DFT results

Task: estimate the PW91 result for CuSnO2 [P4mm, No. 99].
Answer: density of states within about 0.2 eV of the Fermi level 0.419 states/eV per atom and mean Fermi velocity 3.476 10⁵ m/s

Q: What does GGA-PBEsol give for TiWN2 [R-3m]?
A: The density of states within about 0.2 eV of the Fermi level is 0.520 states/eV per atom.

Q: What does LAK give for 4H-Ag [P63/mmc]?
A: The density of states within about 0.2 eV of the Fermi level is 0.263 states/eV per atom and the mean Fermi velocity is 14.50 10⁵ m/s.

Q: What does GGA-PBE give for TaNbN2 [C2/m] (at 6 GPa)?
A: The density of states within about 0.2 eV of the Fermi level is 0.367 states/eV per atom.